Computed values

HfW3C4 [C2/m] / DFT (r2SCAN) / heat of formation -0.2 eV atom⁻¹
CaZnP [#12] / hybrid DFT (HSE06) (remark: doubtful: it includes the strain energy of another functional's geometry) / heat of formation -0.8 eV atom⁻¹
Ni6Ag2CoCu3Sn4 [#8] / hybrid DFT (HSE06) (remark: doubtful: it includes the strain energy of another functional's geometry) / heat of formation 0.0 eV atom⁻¹
Nb6CuAsP [#174] / DFT (r2SCAN) / heat of formation -0.4 eV atom⁻¹
Mg3Au2Ag2 [#166] / DFT (LDA) (remark: doubtful: it includes the strain energy of another functional's geometry) / heat of formation -0.4 eV atom⁻¹
ScPd7Ge2 [#139] / hybrid DFT (HSE06) (remark: doubtful: it includes the strain energy of another functional's geometry) / heat of formation -0.8 eV atom⁻¹
BaAu2Al3 [#12] / DFT (r2SCAN) / heat of formation -0.6 eV atom⁻¹
Nb3VO10 [Pm] / rVV10 / heat of formation -2.7 eV atom⁻¹
MoIr2Al [P4/mmm] / rev-vdW-DF2 (remark: doubtful: it includes the strain energy of another functional's geometry) / heat of formation -0.6 eV atom⁻¹
YScIrNi [F-43m] / DFT-PBEsol / heat of formation -0.6 eV atom⁻¹
BaTiS4 [#15] / DFT-PBEsol / heat of formation -1.4 eV atom⁻¹
BaHfS3 [#63] / PET-OMAD-S (machine-learned potential) / heat of formation -1.8 eV atom⁻¹